First-principles data

S8 Sn2 Ta1 Zr1 [C2/m] by GGA-PBEsol (remark: without LO-TO splitting) => highest zone-center phonon frequency 348 cm-1
As1 B3 Ga1 N3 [R3m] by r²SCAN (remark: without LO-TO splitting) => highest zone-center phonon frequency 1174 cm-1
Hf4PbSiAs6 [I-42m] by r²SCAN (remark: without LO-TO splitting) => highest zone-center phonon frequency 264 cm-1
Cu2SnTe3 [Imm2], at 4.5 GPa by r²SCAN (remark: without LO-TO splitting) => highest zone-center phonon frequency 207 cm-1